DFT results

formula, case, functional, remark, enthalpy relative to the separated reactants at 298 K [kJ mol⁻¹]
an intermediate of the gas-phase ligand exchange BCl3 + AlH(CH3)2 → BHCl2 + Al(CH3)2Cl, "singlet, with both the old and the new bonds", ωB97M-V//ωB97X-D3(BJ), not checked against measurements, -113.2